| Compound | Symmetry | System | Method | Result |
|---|---|---|---|---|
| NbMnSi | P-62m | - | GGA-PBEsol | electronic density of states near the Fermi level (within about 0.2 eV) 0.683 states/eV per atom; near-EF spin polarization 43.95 %; largest local magnetic moment (spin contribution) 0.677 Bohr magnetons |
| PdAuAgPb | R3̄m | at 5 GPa | GGA-PBE | electronic density of states near the Fermi level (within about 0.2 eV) 0.325 states/eV per atom |
| CoAuGa₃ | P3m1 | - | GGA-PBEsol | electronic density of states near the Fermi level (within about 0.2 eV) 0.242 states/eV per atom |
| copper(II) chloride (CuCl₂) | Fm3̄m | - | DFT-LDA | electronic density of states near the Fermi level (within about 0.2 eV) 1.488 states/eV per atom; mean Fermi velocity ⟨vF⟩ 1.831 10⁵ m/s |